First-principles data

crystal, system, method, remark, oxygen-17 quadrupolar coupling C_Q [MHz]
amorphous InGaZnO4 (cooled at 3 K/ps), "O atom (bonded to 1 In and 2 Ga; 3.23 Å from the defect) at an O vacancy holding one H (charge +1; as H on metal; the missing O was bonded to 2 In and 1 Zn; nearest metals Zn at 1.8 Å, In at 2.1 Å, In at 2.1 Å, Ga at 3.3 Å and Zn at 3.5 Å)", HSE06 on r2SCAN geometries, such values missed their lab check; a learned potential made the glass, 5.18